DFT results

compound  symmetry  system  method  remark  result
chalcopyrite CdSnP2  -  -  r²SCAN and r²SCAN+rVV10  signs depend on the cell's orientation  ionic contribution to the electro-optic coefficient r63 0.56 pm/V; ionic contribution to the electro-optic coefficient r41 0.56 pm/V
tetragonal Hf2Pt2InSb  I-42d  hole transport  r²SCAN + spin-orbit coupling  The undoped crystal's own electrons and holes change the coefficient by 10 μV/K or more up to 10¹⁸ per cm³ at 900 K, and the second set's often at heavier doping and lower temperature too. Those values hang on the gap, and on giving electrons and holes the same relaxation time. HSE06 gives these bands a gap of 1.10 eV  thermoelectric power at 300 K and a carrier density of 1e+18 cm⁻³ 537 μV K⁻¹; thermoelectric power at 300 K and a carrier density of 1e+19 cm⁻³ 340 μV K⁻¹; thermoelectric power at 300 K and a carrier density of 1e+20 cm⁻³ 158 μV K⁻¹; thermoelectric power at 300 K and a carrier density of 1e+21 cm⁻³ 44 μV K⁻¹
monoclinic BaPt(PO4)2  C2/m  -  DFT (r2SCAN)  -  ΔE_hull 0.0 meV atom⁻¹; atomisation energy per atom 5.32 eV atom⁻¹; density 5.34 g/cc; formation enthalpy with spin-orbit coupling -2.230 eV atom⁻¹
cubic TiW3  Fm-3m  -  DFT (r2SCAN)  -  wavenumber shift per unit pressure of the highest-lying mode 1.7 cm-1/GPa; Gruneisen parameter of the highest phonon mode 1.53; smallest Gruneisen parameter of phonon modes at 50 cm-1 and above 1.53; modulus of volume elasticity 262 GPa